DFT results

1. tetragonal MnFe$_{2}$Pd$_{4}$Ni$_{5}$ (space group No. 123), Cu$_\text{Mn}$ defect, 1/4 substitution: PBEsol mean density of states in a window of roughly ±0.4 eV centred on E$_{F}$ 0.922 states/eV per atom, spin polarization ratio near the Fermi energy -40.01 %, net spin magnetisation per cell 51.88 μ_B, largest local spin magnetic moment μ$_{spin}$ 3.240 μ_B
2. orthorhombic Ga$_{4}$PAs$_{2}$Sb (space group No. 38): HSE06 calculated maximum bandgap in the neighbourhood of the Fermi energy 0.539 eV, calculated energy gap between occupied and unoccupied states 0.539 eV
3. monoclinic Y$_{2}$GaTe (space group No. 15), Al$_\text{Ga}$ defect, 1/10 substitution: r²SCAN substitutional energy 0.49 eV
4. rhombohedral La$_{5}$As$_{4}$Bi (space group No. 166), (11$\bar{2}$0) facet, 4.4 Å thin film: HSE06 E$_{vac}$ − E$_{CBM}$ 2.57 eV
5. monoclinic Pd$_{2}$Au$_{8}$Ag (space group No. 12), (001) facet, 12.3 Å thin film: optB88-vdW mean density of states in a window of roughly ±0.2 eV centred on E$_{F}$ 0.323 states/eV per atom
6. orthorhombic Ir$_{2}$NiCu$_{2}$Al$_{3}$ (space group No. 35), neutral Ir$_\text{Cu}$ defect, supercell of 32 atoms: r2SCAN+rVV10 mean density of states in a window of roughly ±0.4 eV centred on E$_{F}$ 0.483 states/eV per atom
7. monoclinic Hf$_{3}$ZrS$_{7}$Te (space group No. 6), neutral S$_\text{i}$ defect, supercell of 24 atoms: r²SCAN (remark: doubtful: the average over energy may be far from the value at the Fermi level itself, and can even change the other way) mean density of states in a window of roughly ±0.4 eV centred on E$_{F}$ 0.114 states/eV per atom
8. orthorhombic K$_{2}$CuVS$_{4}$ (space group No. 70), (100) facet, 6.7 Å thin film: HSE06 (remark: doubtful) E$_{vac}$ − E$_{CBM}$ 3.81 eV